DFT results

Ti substituting for Mo at the coincidence interface of tetragonal MoSi2(110) with Ti-terminated TiN(111), 1 solute per 0.71 nm², 4:9 surface unit cell match, twist angle 0.1°, TiN strain 0.9% and 0.6%; RPBE (remark: the same calculation in r2SCAN missed its lab check; an idealized interface, with no sites tried inside the TiN; the conductor would break within itself first); Rice-Wang strengthening energy per solute atom (positive = strengthening, negative = embrittling), solute remaining on the TiN surface 2.03 eV
near-interface V_O, monoclinic ZrO2(001) on amorphous SiO2, 1.9 Å into the amorphous SiO2 from interface 2, at a site bonded to 2 Si, Fermi level at the VBM of monoclinic ZrO2, against O2 molecules; HSE06 hybrid DFT (remark: one site in one model; not converged with the cell's size; not checked against measurements); formation energy, charge state +2 -0.31 eV
baddeleyite-type hafnium oxide, C-La pair (CO–LaHf), lowest-energy structure taken separately for each charge; DD-r2SCAN (remark: not checked against measurements); defect relaxation volume in charge state -1 at E_F = E_VBM 17.8 Å³; V_rel (q = -1, E_F = CBM) 16.5 Å³; ∂E^f/∂ε_biax, (001) plane, tensile ε > 0, q = -1, E_F = VBM -303 meV/%; strain sensitivity of the charged-state formation energy at the VBM, q = -1, uniaxial tensile stress along [100], signed per unit tensile strain -80 meV/%
AlN(0001), with three F for every four top Al atoms, C atom (bonded to 3 H and C) of intact adsorbed EtOH, coverage 1.00 per nm²; r2SCAN on r2SCAN+rVV10 geometries (remark: the slab has an unscreened polarization field; a bond of the surface opens); Bader charge on C in the ground state -0.01 e; atoms-in-molecules (AIM) charge on C with the core vacancy present and its charge counted -1.12 e; gain in QTAIM electron population of the adsorbate due to the core hole (exaggerates the charge transfer) 0.08
cubic boron nitride (space group F-43m), Pb dopant on a B site (PbB); DD-RSH-CAM; nearest-neighbour Pb–N distance, charge state +1 1.92 angstrom; off-centre displacement of the Pb atom at charge +1 0.01 angstrom; nearest-neighbour Pb–N distance, charge state 0 1.98 angstrom; off-centre displacement of the Pb atom at charge 0 0.00 angstrom
germanium (space group Fd-3m) with a substitutional beryllium concentration of 1.4×10²¹ atoms/cm³ (3.12 at.%), neutral dopants in a periodic supercell, undoped r2SCAN lattice parameters, without SOC, CBM taken at L; LAK on r2SCAN geometries (remark: not checked against measurements); energy of the Γ valley above the CBM (undoped) 0.032 eV; change in Γ-valley energy upon doping, measured from the conduction band edge 0.070 eV; E_Δ − E_CBM (undoped, valley at k = 0.81 k_X) 0.301 eV; change with doping in the height above the conduction band edge of the valley lying 0.81 of the way from Γ to X -0.035 eV
wurtzite gallium nitride, Al-Mn pair (AlGa–MnGa), charge 0, spin 2, about Cs symmetry, nucleus: Ga with 4 N at 1.94 to 1.97 Å, 3.15 Å from the atom with the most spin, mean of 2 alike; HSE06 hybrid DFT (remark: the isotropic part lacks core polarization); ⁶⁹Ga isotropic hyperfine coupling 11.3 MHz; ⁶⁹Ga anisotropic hyperfine parameter b (A∥ = a + 2b) 0.74 MHz
F-terminated Si(100)-(2×1) (one F per dimer atom), etch step F2(g) → F (on a further Si) + F (on the site's neighbour Si and the site's own Si), with the surface's Si-Si (the named bond) parted (the first reaction of F2 near the Si-Si back bond of (*Si)2(*SiF)SiF; biaxially strained by -2%), 1.14 nm² surface cell; RPBE//r2SCAN+rVV10 (remark: not checked against measurements); energy of adsorption before reaction (negative = favourable) 0.23 eV; relative energy of the product (separated reactants = 0) -4.73 eV
OH⁻-induced Si–Si cleavage of SiF3-Si(OH)3 in water (cluster model for Si), with 3 extra explicit water molecules and 1 M etchant, via an associative route; PBE0-D3(BJ)/SMD//B3LYP-D4 (remark: this method missed its lab check; the change with temperature is unreliable); base-10 logarithm of the per-bond Eyring rate in s⁻¹ at 80 °C and an etchant concentration of 1 mol L⁻¹ -0.8
vitreous Zr2Al2O7, reaction Zr-O + H2 → Zr-H + H-O of one molecule with one Zr-O bond, one 2 Å bond screened for low product energy, nearest neighbours 6 O for the attacked Zr and 3 Zr for the leaving O, whose remaining bonds lie 103° and 126° from this one; r2SCAN+rVV10 (remark: not checked against measurements; a learned potential made the glass; other bonds change too; the search is unsure in glasses with a metal); ΔE(free molecule + empty glass → pre-reaction complex) 0.62 eV
GeH2(OH)-SiH3 + H2SO5 reaction in water (Ge–Si bond oxidation, cluster model of SiGe), alternative pathway (not the lowest found), one-step oxidation, +3 explicit H2O, 1 M etchant preassociated; ωB97M-V/C-PCM//B3LYP-D4 (remark: this method missed its lab check; ωB97M-V's barriers for Ge and SiGe are far above those from measured etch rates); largest free energy barrier at 25 °C measured from the reactants or any preceding minimum 92.0 kJ/mol
wurtzite indium nitride (space group P63mc), Fe interstitial (Fe_{i}), q = +2, S = 4/2, without phonon–carrier scattering, n_def = 1×10²⁰ cm⁻³; r2SCAN + T-matrix and Boltzmann transport (remark: this method missed its lab check on dopants that give free carriers; the defect's scattering is probably a little low; leaves out scattering by the defect's spin or reorientation); average rate of phonon scattering by defects at 0.5 THz from bond-stiffness changes alone 0.011 ns⁻¹; average rate of phonon scattering by defects at 1 THz from bond-stiffness changes alone 0.25 ns⁻¹; average rate of phonon scattering by defects at 1.5 THz from bond-stiffness changes alone 1.9 ns⁻¹; average rate of phonon scattering by defects at 2 THz from bond-stiffness changes alone 12 ns⁻¹; average rate of phonon scattering by defects at 3 THz from bond-stiffness changes alone 81 ns⁻¹; average rate of phonon scattering by defects at 4 THz from bond-stiffness changes alone 81 ns⁻¹